Simulation summary

1. ThCr2Si2-type BaPd2As2 (I4/mmm): r²SCAN D_calc 7.80 g/cm^3, ΔE vs. competing phases 25 meV/atom, atomisation energy per atom 4.02 eV/atom, DOS at E_F 0.43 per eV per atom
2. Ge7Si25 (P1): r²SCAN D_calc 3.04 g/cm^3, ΔE vs. competing phases 6 meV/atom, atomisation energy per atom 4.49 eV/atom
3. ScZrRhSi2 (C2/m): r²SCAN D_calc 5.84 g/cm^3, ΔE vs. competing phases 20 meV/atom, atomisation energy per atom 5.98 eV/atom, DOS at E_F 0.41 per eV per atom
4. Mg2PdIn (F-43m, no. 216): r²SCAN D_calc 6.16 g/cm^3, atomisation energy per atom 2.88 eV/atom, DOS at E_F 0.245 per eV per atom
5. Y3Au4Ga7 (Immm, no. 71): r²SCAN D_calc 9.53 g/cm^3, ΔE vs. competing phases 41 meV/atom, atomisation energy per atom 3.92 eV/atom, DOS at E_F 0.30 per eV per atom
6. GeH3Cl (chlorogermane) (Cmc21, no. 36): optB86b-vdW D_calc 2.31 g/cm^3, ΔE vs. competing phases 86 meV/atom
7. Ni2CrSe4 (C2/m): r²SCAN D_calc 6.39 g/cm^3, ΔE vs. competing phases 56 meV/atom, atomisation energy per atom 3.75 eV/atom, DOS at E_F 0.39 per eV per atom
8. Mg2Ga2Se5 (P-3m1, no. 164): rev-vdW-DF2 D_calc 4.54 g/cm^3, ΔE vs. competing phases 9 meV/atom
9. MgAl2O4 spinel (Fd-3m): r²SCAN+rVV10 D_calc 3.59 g/cm^3, ΔE vs. competing phases -33 meV/atom, atomisation energy per atom 6.26 eV/atom [measured: density = 3.6 g/cm³ (spinel, 298 K), cohesive energy = 6.101 eV per atom]
10. MgAg3Sn (Cmcm, no. 63): r²SCAN D_calc 8.20 g/cm^3, ΔE vs. competing phases 45 meV/atom, atomisation energy per atom 2.77 eV/atom, DOS at E_F 0.27 per eV per atom
11. Co3InSn2 (P6/mmm): GGA-PBEsol D_calc 8.87 g/cm^3, ΔE vs. competing phases 19 meV/atom, DOS at E_F 1.05 per eV per atom
12. ScRuGe (P-62m, no. 189): r²SCAN D_calc 7.52 g/cm^3, ΔE vs. competing phases -119 meV/atom, atomisation energy per atom 5.58 eV/atom, DOS at E_F 0.28 per eV per atom
13. ordered HgTe0.2Se0.8 (P3m1, no. 156): r²SCAN+rVV10 D_calc 7.97 g/cm^3, ΔE vs. competing phases 34 meV/atom, atomisation energy per atom 1.90 eV/atom, DOS at E_F 0.03 per eV per atom
14. BaInSb (Pnma): r²SCAN+rVV10 D_calc 5.73 g/cm^3, ΔE vs. competing phases 0 meV/atom, atomisation energy per atom 3.47 eV/atom, DOS at E_F 0.08 per eV per atom
15. In4SeS3 (Pmn21): r²SCAN+rVV10 D_calc 4.36 g/cm^3, ΔE vs. competing phases 143 meV/atom, atomisation energy per atom 3.36 eV/atom
16. TaZn2 (P63/mmc, no. 194): r²SCAN D_calc 11.86 g/cm^3, ΔE vs. competing phases -33 meV/atom, atomisation energy per atom 3.79 eV/atom, DOS at E_F 0.32 per eV per atom
17. Ir3Sn5 (P21/c, no. 14): r²SCAN D_calc 11.75 g/cm^3, ΔE vs. competing phases 77 meV/atom, atomisation energy per atom 4.92 eV/atom
18. Zn2Ni3O8 (C2/m, no. 12): r²SCAN+U D_calc 5.73 g/cm^3, ΔE vs. competing phases 81 meV/atom
19. Ag3Al4 (C2/m, no. 12): r²SCAN D_calc 6.19 g/cm^3, ΔE vs. competing phases 73 meV/atom, atomisation energy per atom 3.25 eV/atom, DOS at E_F 0.35 per eV per atom
20. Sc2Co2Al (Immm, no. 71): r²SCAN D_calc 4.93 g/cm^3, ΔE vs. competing phases 38 meV/atom, atomisation energy per atom 4.58 eV/atom, DOS at E_F 0.57 per eV per atom
21. MgTiNi (P4/nmm, no. 129): r²SCAN D_calc 4.62 g/cm^3, ΔE vs. competing phases 42 meV/atom, atomisation energy per atom 3.91 eV/atom, DOS at E_F 0.86 per eV per atom
22. CaLa2Bi2 (P4/mbm): r²SCAN D_calc 7.12 g/cm^3, ΔE vs. competing phases 9 meV/atom, atomisation energy per atom 3.98 eV/atom, DOS at E_F 0.29 per eV per atom
23. TmMn2 (P63/mmc): r²SCAN D_calc 8.03 g/cm^3, ΔE vs. competing phases 10 meV/atom, DOS at E_F 0.73 per eV per atom
24. CdCN2 (cadmium cyanamide) (R-3m, no. 166): r²SCAN D_calc 4.80 g/cm^3, ΔE vs. competing phases -12 meV/atom, atomisation energy per atom 4.58 eV/atom
25. TiMnAs2 (P-3m1): r²SCAN D_calc 6.02 g/cm^3, ΔE vs. competing phases -25 meV/atom, atomisation energy per atom 4.19 eV/atom, DOS at E_F 0.43 per eV per atom
26. Hg4Te3S (I-42m): r²SCAN D_calc 7.67 g/cm^3, ΔE vs. competing phases 22 meV/atom, atomisation energy per atom 1.64 eV/atom, DOS at E_F 0.01 per eV per atom
27. MnP-type PtGe (Pnma): r²SCAN+rVV10 D_calc 13.68 g/cm^3, ΔE vs. competing phases -37 meV/atom, atomisation energy per atom 5.54 eV/atom, DOS at E_F 0.23 per eV per atom
28. Ti3CrAl2 (Cmmm, no. 65): r²SCAN D_calc 4.54 g/cm^3, ΔE vs. competing phases 45 meV/atom, atomisation energy per atom 4.41 eV/atom, DOS at E_F 0.28 per eV per atom
29. BiNbO4 (bismuth niobate) (Pbcn, no. 60): r²SCAN+rVV10 D_calc 7.22 g/cm^3, ΔE vs. competing phases 26 meV/atom, atomisation energy per atom 5.78 eV/atom [measured: BiNbO4 (phase not stated): density = 7.297 g/cm³ (from XRD lattice parameters)]
30. NdMgCu4 (F-43m, no. 216): r²SCAN D_calc 7.32 g/cm^3, ΔE vs. competing phases -2 meV/atom, DOS at E_F 0.43 per eV per atom
31. Li6Si2O7 (lithium pyrosilicate) (P-421m, no. 113): r²SCAN+rVV10 D_calc 2.46 g/cm^3, ΔE vs. competing phases 17 meV/atom, atomisation energy per atom 5.26 eV/atom
32. ordered In0.5Al0.5S (P3m1, no. 156): vdW-DF-cx D_calc 3.29 g/cm^3, ΔE vs. competing phases 150 meV/atom